Computed values

Formula, Space group, Case, Functional, Volume [Å³/atom]
ordered CaSe0.5S0.5, R-3m, -, MACE-MPA-0 (machine-learned potential), 25.0
Mo3TiSi2C6, P3m1, uniaxial [0001] strain of +1.5%, HSE, 11.9
Mg2Hg2ZnS5 (magnesium mercury zinc sulfide), I-4m2, -, MACE-MPA-0 (machine-learned potential), 24.1
ordered Ga0.75Al0.25N, P3m1, (0001)-plane biaxial strain: -1.2%, vdW-DF3-opt2, 11.1
CaCoAlSi2 (calcium cobalt aluminum silicide), I-4m2, -, LAK, 16.3
Ga2InPSb2, P3m1, -, GGA-PBEsol, 27.5
Mg3Te2Se, Immm, -, SevenNet-l3i5 (machine-learned potential), 24.7
Ti2IrSi5 (titanium iridium silicide), C222, -, r²SCAN, 13.6
Zr2ZnN, Cmcm, -, r²SCAN, 15.6
Cu3Ir4Ga2 intermetallic, P-3m1, -, GGA-PBEsol, 13.1
VCu2, P6/mmm, -, r²SCAN, 11.9
MnAlSn intermetallic, Pnma, (001)-plane biaxial strain: +1.6%, r²SCAN, 15.5